Within rev-vdW-DF2, Y<sub>6</sub>Si<sub>2</sub>CI<sub>6</sub> (space group C2/m) is found to have an energy relative to the composition-weighted average of Y<sub>2</sub>CI<sub>2</sub> and Y<sub>2</sub>SiI<sub>2</sub> in their R-3m forms of 23.00 meV/atom.